First-principles data

Au2Zn2Sn in I4/mmm by r2SCAN -> Au–Zn nearest-neighbor distance 2.63 Å, Au–Sn nearest-neighbor distance 3.04 Å
CaY2Ag3 in P4/mmm by r2SCAN -> Y–Ag nearest-neighbor distance 3.08 Å, Ca–Ag nearest-neighbor distance 3.25 Å
Cr2FeFrO8 in P-3 by r2SCAN+U -> Cr–O nearest-neighbor distance 1.60 Å, Fe–O nearest-neighbor distance 1.99 Å, Fr–O nearest-neighbor distance 3.21 Å
Sb3SeI7 in P3m1 by r2SCAN+rVV10 -> Sb–Se nearest-neighbor distance 2.77 Å, Sb–I nearest-neighbor distance 3.03 Å